DFT results

* lutetium sesquiselenide in P2₁/m, no. 11: r²SCAN+rVV10 formation enthalpy -2.05 eV atom⁻¹
* Ag₂ReI₆ in P6̄2m, no. 189: r²SCAN+rVV10 volume per atom 32.2 Å³ per atom
* Ti₂IrB₂ in P4/mbm, no. 127: r2SCAN B0 261 GPa
* CsAg₃S₂ in P6₃/mmc, no. 194: HSEsol formation enthalpy -0.47 eV atom⁻¹
* LiMnRuBr₆ in P312, no. 149: r²SCAN+U+rVV10 energy relative to competing phases 9 meV per atom
* Ba₂SrAg₃P₃ in P6̄2m, no. 189, element: Sr: PBEsol, harmonic lowest Γ-point optical phonon frequency (PBEsol, negative if imaginary) 77 cm^-1, highest Γ-point phonon frequency without LO-TO splitting (PBEsol) 312 cm^-1, lowest phonon frequency at cell-doubling q-points (PBEsol, negative if imaginary) 47 cm^-1, PBEsol frequency of the most unstable phonon mode (negative, or 0 if no mode is unstable) 0 cm^-1, upper edge of the PBEsol phonon spectrum 312 cm^-1, average phonon wavenumber in GGA-PBEsol 135 cm^-1
* RbLa₂Ti₂NbO₁₀ in P4mm, no. 99: r2SCAN magnetic moment 0.00 μ_B/atom
* Ba₃MnN₃ in P6₃/m, no. 176: r2SCAN volume per atom 22.8 Å³ per atom